* fifth transition state in the aqueous cleavage of the Ti-O bond of Ti(OSiH3)2(OH)-OSiH3 (a cluster model of a silicate of Ti) by H2O2 (keeping its O-O bond), 3 further explicit waters, etchant at 1 mol/L, a path on which the metal first binds the new group; at this point: Ti-O breaks: B3LYP-D4/C-PCM titanium–oxygen separation along the bond to the leaving group 2.711 Å, imaginary frequency magnitude 52 cm^-1